DFT results

layered hexagonal GaN (constrained planar) with 33.3% of the cations replaced by Sc in complete columns along the c axis, fully relaxed Ga$_{32}$Sc$_{16}$N$_{48}$ supercell; HSE06 on r²SCAN+rVV10 geometries (remark: not checked against measurements); ΔE vs. wurtzite (B4) 220.5 meV per formula unit
rocksalt-structured AlN with substitutional Ga at a cation fraction of 8.33%, stress-free, Al$_{44}$Ga$_4$N$_{48}$ SQS supercell, one configuration; r²SCAN (remark: the same calculation in r2SCAN+rVV10 missed its lab check); ΔE vs. wurtzite (B4) 407.9 meV per formula unit
B3-type AlN with Er at 50% cation-site occupancy, stress-free, Al$_{24}$Er$_{24}$N$_{48}$ SQS supercell, one configuration; GGA-PBEsol (remark: not checked against measurements); ΔE vs. wurtzite (B4) 145.4 meV per formula unit
Al-substituted Ga$_{0.75}$Sc$_{0.25}$N in the layered hexagonal phase, kept flat, with Al at 33.3% cation-site occupancy, stress-free, Ga$_{20}$Al$_{16}$Sc$_{12}$N$_{48}$ SQS supercell, one configuration; LDA (remark: not checked against measurements); ΔE vs. wurtzite (B4) 179.5 meV per formula unit
Hf-doped layered hexagonal AlN with charge-compensating cation vacancies (Hf on 12.5%, vacancies on 4.17% of cation sites), layers held flat, stress-free, Al$_{40}$Hf$_6$N$_{48}$ SQS supercell, one configuration; r²SCAN (remark: not checked against measurements); ΔE vs. wurtzite (B4) 145.8 meV per formula unit
Be/Sn co-doped zinc-blende GaN (16.7% Be and 16.7% Sn, as fractions of cation sites), stress-free, Ga$_{32}$Be$_8$Sn$_8$N$_{48}$ SQS supercell, one configuration; LDA (remark: not checked against measurements); ΔE vs. wurtzite (B4) -8.6 meV per formula unit
rocksalt-structured Al$_{0.83}$Sc$_{0.17}$N with substitutional Gd at a cation fraction of 4.17%, stress-free, Al$_{38}$Sc$_8$Gd$_2$N$_{48}$ SQS supercell, one configuration; GGA-PBEsol (remark: the same calculation in r2SCAN+rVV10 missed its lab check); ΔE vs. wurtzite (B4) 178.3 meV per formula unit
rock salt AlN with Y on 8.33% of the cation sites, stress-free, one quasi-random Al44Y4N48 cell; HSE06 on r²SCAN+rVV10 geometries (remark: the same calculation in r2SCAN+rVV10 missed its lab check); ΔE vs. wurtzite (B4) 358.1 meV per formula unit
B3-type Ga$_{0.75}$Sc$_{0.25}$N with Lu at 8.33% cation-site occupancy, stress-free, Ga$_{32}$Sc$_{12}$Lu$_4$N$_{48}$ SQS supercell, one configuration; r²SCAN+rVV10 (remark: not checked against measurements); ΔE vs. wurtzite (B4) 68.4 meV per formula unit
layered hexagonal (held flat) ZnO with Ca on 4.17% of the cation sites, stress-free, one quasi-random Zn46Ca2O48 cell; r²SCAN (remark: not checked against measurements); ΔE vs. wurtzite (B4) 111.6 meV per formula unit
zinc blende ZnO with uncompensated vacancies on 4.17% of the O sites, fully relaxed Zn$_{48}$O$_{46}$ supercell; LDA (remark: not checked against measurements); ΔE vs. wurtzite (B4) 13.6 meV per formula unit
cubic (B1) Al$_{0.67}$Sc$_{0.33}$N with 12.5% Ca on the cation sublattice and 4.17% compensating vacancies on the N sublattice, stress-free, Al$_{26}$Sc$_{16}$Ca$_6$N$_{46}$ SQS supercell, one configuration; HSE06 on r²SCAN+rVV10 geometries (remark: the same calculation in r2SCAN+rVV10 missed its lab check); ΔE vs. wurtzite (B4) 98.9 meV per formula unit
rocksalt-structured GaN with 4.17% of its cation sites taken by Mg and 4.17% by Zr, stress-free, Ga$_{44}$Mg$_2$Zr$_2$N$_{48}$ SQS supercell, one configuration; r²SCAN (remark: the same calculation in r2SCAN+rVV10 missed its lab check); ΔE vs. wurtzite (B4) 813.2 meV per formula unit
(Ca, Ti) co-doped layered hexagonal GaN with 4.17% Ca and 4.17% Ti on the cation sites, layers held flat, stress-free, Ga$_{44}$Ca$_2$Ti$_2$N$_{48}$ SQS supercell, one configuration; GGA-PBEsol (remark: not checked against measurements); ΔE vs. wurtzite (B4) 398.3 meV per formula unit
rock salt AlN with Sc on 50% of the cation sites, stress-free, one quasi-random Al24Sc24N48 cell; r²SCAN+rVV10 (remark: this method missed its lab check); ΔE vs. wurtzite (B4) -103.4 meV per formula unit
layered hexagonal (held flat) ZnO with Na on 16.7% of the cation sites and Al on 16.7% of the cation sites, stress-free, one quasi-random Zn32Na8Al8O48 cell; HSE06 on r²SCAN+rVV10 geometries (remark: not checked against measurements); ΔE vs. wurtzite (B4) 89.9 meV per formula unit
Si-doped layered hexagonal AlN with charge-compensating cation vacancies (Si on 12.5%, vacancies on 4.17% of cation sites), layers held flat, stress-free, Al$_{40}$Si$_6$N$_{48}$ SQS supercell, one configuration; HSE06 on r²SCAN+rVV10 geometries (remark: not checked against measurements); ΔE vs. wurtzite (B4) 219.0 meV per formula unit
h-BN-like bulk Al$_{0.67}$Sc$_{0.33}$N (layers kept flat) with 6.25% of the cations replaced by Ca and 2.08% of the N atoms removed for charge compensation, stress-free, Al$_{29}$Sc$_{16}$Ca$_3$N$_{47}$ SQS supercell, one configuration; LDA (remark: not checked against measurements); ΔE vs. wurtzite (B4) 26.1 meV per formula unit
zinc blende GaN with Ca on 8.33% of the cation sites and Ge on 8.33% of the cation sites, stress-free, one quasi-random Ga40Ca4Ge4N48 cell; HSE06 on r²SCAN+rVV10 geometries (remark: not checked against measurements); ΔE vs. wurtzite (B4) 8.4 meV per formula unit
hexagonal GaN (layered, sheets fixed flat) with an average Sc cation-site occupancy of 16.7% and the dopants limited to every second layer perpendicular to c, fully relaxed Ga$_{40}$Sc$_8$N$_{48}$ supercell; GGA-PBEsol (remark: not checked against measurements); ΔE vs. wurtzite (B4) 324.3 meV per formula unit
Ti-doped layered hexagonal Al$_{0.75}$Sc$_{0.25}$N with charge-compensating cation vacancies (Ti on 12.5%, vacancies on 4.17% of cation sites), layers held flat, stress-free, Al$_{28}$Sc$_{12}$Ti$_6$N$_{48}$ SQS supercell, one configuration; r²SCAN+rVV10 (remark: not checked against measurements); ΔE vs. wurtzite (B4) 29.1 meV per formula unit
Ca/Ti co-doped zinc-blende GaN (8.33% Ca and 8.33% Ti, as fractions of cation sites), stress-free, Ga$_{40}$Ca$_4$Ti$_4$N$_{48}$ SQS supercell, one configuration; GGA-PBEsol (remark: not checked against measurements); ΔE vs. wurtzite (B4) 11.3 meV per formula unit
rocksalt-structured Al$_{0.67}$Sc$_{0.33}$N with substitutional Ge (12.5% of cation sites) and charge-compensating cation vacancies (4.17% of cation sites), stress-free, Al$_{24}$Sc$_{16}$Ge$_6$N$_{48}$ SQS supercell, one configuration; HSE06 on r²SCAN+rVV10 geometries (remark: the same calculation in r2SCAN+rVV10 missed its lab check); ΔE vs. wurtzite (B4) 149.6 meV per formula unit
zinc blende Ga0.75Sc0.25N with B on 16.7% of the cation sites, stress-free, one quasi-random Ga28Sc12B8N48 cell; r²SCAN (remark: not checked against measurements); ΔE vs. wurtzite (B4) 24.1 meV per formula unit